First-principles data

According to PBE, KRbY$_2$Cd$_2$As$_4$ (Cm) has a calculated band gap of 0.77 eV.

At the PBEsol level, the (010) surface of TiW (Cmmm) (11.3 Å film) shows a work function of 4.73 eV.